Calculated properties

Ga3 N2 P1 (Cmc2₁) by HSE06 => theoretical smallest direct gap 2.936 eV, hole mass (harmonic mean over directions) 0.433 m_e
Fe1 Pt5 (P4/mmm) by r2SCAN+SOC => net moment 0.71 μB per atom